r2SCAN run on C15 LaIr2, (100) facet, La-terminated, with 2 Ir beneath and, on the other side, terminated by 2 Ir, with La beneath finished: average surface formation energy = 1.86 J/m2, average of the principal surface stresses (mean of both faces, tension positive) = 2.0 N/m
r²SCAN+rVV10 run on Sr8Bi4OF2 [I4/mmm, tetragonal], (001) facet, Sr-terminated, with Bi beneath finished: average surface formation energy = 0.50 J/m2, occupied surface-state energy referenced to the valence band top = 0.43 eV, average of the principal surface stresses (mean of both faces, tension positive) = 0.6 N/m
HSE06 run on Cu2MgSiSeS3 [Cm, monoclinic], (111) facet, Cu-terminated, with S beneath, from the bulk band edges finished: electron affinity (EA) = 3.32 eV
HSE06 run on LaTa3O9 [C2/m, monoclinic], (001) facet, La2O3-terminated, with 6 O beneath, from the bulk band edges finished: electron affinity (EA) = 1.53 eV